{"formula": "ErMoO4F", "sg": "P21/c", "xc": "DFT-r2SCAN", "electron occupation of the 2p subshell per fluorine atom": 5.6, "centroid of the occupied F 2p PDOS (E_VBM = 0) [eV]": -2.49}
{"formula": "La4Sb3N2", "sg": "C2/m", "xc": "r2SCAN+rVV10", "electron occupation of the 5p subshell per antimony atom": 3.6, "normalized first moment of the occupied Sb 5p projected density of states about E_F [eV]": -1.53, "electron occupation of the 2p subshell per nitrogen atom": 3.8, "normalized first moment of the occupied N 2p projected density of states about E_F [eV]": -1.81}
{"formula": "Sr13Mn8O30", "sg": "P-1", "xc": "r2SCAN+U", "electron occupation of the 3d subshell per manganese atom": 4.8, "centroid of the occupied Mn 3d PDOS (E_VBM = 0) [eV]": -3.48, "electron occupation of the 2p subshell per oxygen atom": 5.1, "centroid of the occupied O 2p PDOS (E_VBM = 0) [eV]": -1.99}
{"formula": "TlRa2Cu2CmO7", "sg": "Pmm2", "xc": "r2SCAN+U", "electron occupation of the 6s subshell per thallium atom": 0.9, "centroid of the occupied Tl 6s PDOS (E_VBM = 0) [eV]": -5.54, "electron occupation of the 6p subshell per thallium atom": 0.8, "centroid of the occupied Tl 6p PDOS (E_VBM = 0) [eV]": -2.78, "electron occupation of the 3d subshell per copper atom": 9.3, "centroid of the occupied Cu 3d PDOS (E_VBM = 0) [eV]": -4.52}
{"formula": "HfPdGa2", "sg": "Pnma", "xc": "DFT-r2SCAN", "electron occupation of the 5d subshell per hafnium atom": 3.0, "normalized first moment of the occupied Hf 5d projected density of states about E_F [eV]": -2.76, "electron occupation of the 4d subshell per palladium atom": 9.2, "normalized first moment of the occupied Pd 4d projected density of states about E_F [eV]": -4.06, "electron occupation of the 4s subshell per gallium atom": 1.0, "normalized first moment of the occupied Ga 4s projected density of states about E_F [eV]": -7.51}
{"formula": "C4H20N4O6P2Zn", "sg": "P21/c", "xc": "r2SCAN+rVV10", "electron occupation of the 2p subshell per carbon atom": 3.1, "centroid of the occupied C 2p PDOS (E_VBM = 0) [eV]": -5.60, "electron occupation of the 3p subshell per phosphorus atom": 1.4, "centroid of the occupied P 3p PDOS (E_VBM = 0) [eV]": -5.37, "electron occupation of the 2p subshell per oxygen atom": 5.0, "centroid of the occupied O 2p PDOS (E_VBM = 0) [eV]": -3.56}
{"formula": "Ba3Ag3In2", "sg": "Cmcm", "xc": "DFT-r2SCAN", "electron occupation of the 5p subshell per indium atom": 2.8, "normalized first moment of the occupied In 5p projected density of states about E_F [eV]": -1.66}
{"formula": "ordered Hf0.75Zr0.25Zn2", "sg": "P3m1", "xc": "DFT-r2SCAN", "electron occupation of the 5d subshell per hafnium atom": 3.6, "normalized first moment of the occupied Hf 5d projected density of states about E_F [eV]": -1.76, "electron occupation of the 4d subshell per zirconium atom": 3.6, "normalized first moment of the occupied Zr 4d projected density of states about E_F [eV]": -1.64, "electron occupation of the 3d subshell per zinc atom": 9.9, "normalized first moment of the occupied Zn 3d projected density of states about E_F [eV]": -7.40}
{"formula": "Y2Sn", "sg": "P-62m", "xc": "DFT-r2SCAN", "electron occupation of the 4d subshell per yttrium atom": 2.0, "normalized first moment of the occupied Y 4d projected density of states about E_F [eV]": -1.64, "electron occupation of the 5s subshell per tin atom": 1.3, "normalized first moment of the occupied Sn 5s projected density of states about E_F [eV]": -7.55, "electron occupation of the 5p subshell per tin atom": 3.2, "normalized first moment of the occupied Sn 5p projected density of states about E_F [eV]": -2.18}
{"formula": "KEuCr2O8", "sg": "C2/m", "xc": "DFT-r2SCAN", "electron occupation of the 3d subshell per chromium atom": 3.9, "centroid of the occupied Cr 3d PDOS (E_VBM = 0) [eV]": -3.79, "electron occupation of the 2p subshell per oxygen atom": 4.7, "centroid of the occupied O 2p PDOS (E_VBM = 0) [eV]": -2.19}
{"formula": "ZrCoIrSn", "sg": "F-43m", "xc": "DFT-r2SCAN", "electron occupation of the 5s subshell per tin atom": 1.3, "normalized first moment of the occupied Sn 5s projected density of states about E_F [eV]": -9.16, "electron occupation of the 5p subshell per tin atom": 3.0, "normalized first moment of the occupied Sn 5p projected density of states about E_F [eV]": -4.39}
{"formula": "PbCdO3", "sg": "Pnma", "xc": "DFT-r2SCAN", "electron occupation of the 6s subshell per lead atom": 0.9, "centroid of the occupied Pb 6s PDOS (E_VBM = 0) [eV]": -6.69, "electron occupation of the 6p subshell per lead atom": 0.9, "centroid of the occupied Pb 6p PDOS (E_VBM = 0) [eV]": -3.10, "electron occupation of the 4d subshell per cadmium atom": 9.9, "centroid of the occupied Cd 4d PDOS (E_VBM = 0) [eV]": -6.11}